First-principles data

When a neutral vacant Al site (Va_Al) (site 5 of 5) in Ag3Al5 (P1, #1) (in the silver-rich limit, using a cell of 32 atoms) is calculated with DFT-LDA (remark: doubtful: it includes the strain energy of another functional's geometry), the ΔEf is 1.04 eV.
When a neutral Ta vacancy in Ti2NbTa2C5 (R-3m) (40-atom cell, from the pure elements) is calculated with hybrid DFT (HSE06) (remark: doubtful: it includes the strain energy of another functional's geometry), the ΔEf is 6.25 eV.
When a neutral vacant Sb site (Va_Sb) (site 1 of 2) in ordered GaAs0.625Sb0.375 (Pmm2, #25) (relative to the pure elements, supercell of 32 atoms) is calculated with hybrid DFT (HSE06) (remark: doubtful: it includes the strain energy of another functional's geometry), the ΔEf is 3.06 eV.
We ran hybrid DFT (HSE06) on a neutral Ni-on-Al antisite defect (Ni_Al) (next to 3 Ni) in NiAgAl3 (R3m, #160) (relative to the pure elements, supercell of 35 atoms) (remark: doubtful: it includes the strain energy of another functional's geometry) and found that its ΔEf is -0.04 eV.
We ran TM on a neutral vacant N site (Va_N) (site 1 of 2) in YTaN2O (Pmc21, #26) (relative to the pure elements, supercell of 40 atoms) (remark: doubtful: it includes the strain energy of another functional's geometry) and found that its ΔEf is 3.21 eV.
We ran DFT (PBEsol) on a neutral Al vacancy in Ta2Co2AlSb (I-42d) (24-atom cell, from the pure elements) and found that its ΔEf is 5.14 eV.
When a neutral vacant Ni site (Va_Ni) (site 1 of 4) in Ni9Al2Ge (P4/mmm, #123) (relative to the pure elements, supercell of 48 atoms) is calculated with DFT (r2SCAN), the ΔEf is 1.18 eV.
We ran r²SCAN+rVV10 on a neutral Fe vacancy (13-fold site) in Fe6Al2B (P-62m) (27-atom cell, from the pure elements) (remark: doubtful: it includes the strain energy of another functional's geometry) and found that its ΔEf is 1.67 eV.
We ran rVV10 on a neutral vacant F site (Va_F) in BSF (P21/m, #11) (relative to the pure elements, supercell of 24 atoms) and found that its ΔEf is 5.73 eV.
When a neutral native As interstitial (As_i) in ordered AlP0.875As0.125 (Amm2, #38) (relative to the pure elements, supercell of 32 atoms) is calculated with DFT (r2SCAN) (remark: doubtful), the ΔEf is 4.14 eV.
We ran PET-OMat-S (machine-learned potential) on a neutral vacant C site (Va_C) (next to 1 Hf, 3 Nb and 2 W) in HfNb4WC4 (P-1, #2) (relative to the pure elements, supercell of 30 atoms) and found that its ΔEf is 1.23 eV.
When a neutral Cl vacancy (next to 1 Mn) in Fr2MnCl4 (I4/mmm) (28-atom cell, from the pure elements) is calculated with r²SCAN+rVV10, the ΔEf is 4.66 eV.
When a neutral Ir-on-Hf antisite defect (Ir_Hf) in ScHfIrRh (F-43m, #216) (relative to the pure elements, supercell of 32 atoms) is calculated with DFT (PBEsol), the ΔEf is 1.89 eV.
When a neutral vacant Ag site (Va_Ag) in Cs2AgF5 (P4/mmm, #123) (relative to the pure elements, supercell of 32 atoms) is calculated with SevenNet-l3i5 (machine-learned potential) (remark: doubtful: it relaxed to a cell whose proportions differ from the given one's by over 8%), the ΔEf is 4.33 eV.
When a neutral Sc interstitial in Sc3InO2 (Pmmn) (24-atom cell, from the pure elements) is calculated with hybrid DFT (HSE06) (remark: doubtful: it includes the strain energy of another functional's geometry), the ΔEf is 4.71 eV.
When a neutral Ga-on-In antisite defect (Ga_In) in a sheet of InGa3Se3S (relative to the pure elements, supercell of 32 atoms) is calculated with BLYP (remark: doubtful: it includes the strain energy of another functional's geometry), the ΔEf is -0.47 eV.
We ran PET-OMat-S (machine-learned potential) on a neutral vacant Ni site (Va_Ni) (site 1 of 2) in RhCo2Ni3Al6 (P4/mmm, #123) (relative to the pure elements, supercell of 48 atoms) and found that its ΔEf is 1.20 eV.
When a neutral Br vacancy in Tl6SBr4 (P4/mnc) (44-atom cell, from the pure elements) is calculated with SevenNet-0 (machine-learned potential), the ΔEf is 1.74 eV.
When a neutral Zn vacancy (next to 1 As and 3 Br) in Zn3AsBr2I (Pm) (28-atom cell, from the pure elements) is calculated with DFT-LDA (remark: doubtful: it includes the strain energy of another functional's geometry), the ΔEf is 2.53 eV.
We ran PET-OMat-S (machine-learned potential) on a neutral vacant Te site (Va_Te) (site 3 of 3) in Zn6S2SeTe3 (Cm, #8) (relative to the pure elements, supercell of 36 atoms) and found that its ΔEf is 2.42 eV.
We ran DFT (r2SCAN) on a neutral vacant I site (Va_I) in TlMnAsI6 (P312, #149) (relative to the pure elements, supercell of 27 atoms) and found that its ΔEf is 1.71 eV.
When a neutral native S interstitial (S_i) in W3MoS5Te3 (Pm, #6) (relative to the pure elements, supercell of 24 atoms) is calculated with PET-OMat-S (machine-learned potential) (remark: doubtful: it includes the strain energy of another functional's geometry), the ΔEf is 1.64 eV.
We ran MS0 on a neutral Hf vacancy (next to 3 Hf, 1 Mo and 12 V) in Hf3V8Mo (Cm) (36-atom cell, from the pure elements) (remark: doubtful: it includes the strain energy of another functional's geometry) and found that its ΔEf is 4.41 eV.
We ran mBEEF on a neutral Rb vacancy in RbK2Cu3As2 (R-3m) (32-atom cell, from the pure elements) (remark: doubtful: it includes the strain energy of another functional's geometry) and found that its ΔEf is 1.59 eV.